DFT results

Pd₂SbSr (Pnma) by PBEsol → density of states within about 0.4 eV of the Fermi level 0.329 states/eV per atom
ordered W₀.₅Mo₀.₅PSb (Cm) by PBEsol → density of states within about 0.4 eV of the Fermi level 0.282 states/eV per atom, shear modulus (Hill average) 103.4 GPa, Young's modulus (Hill average) 255.5 GPa, Poisson's ratio (Hill average) 0.235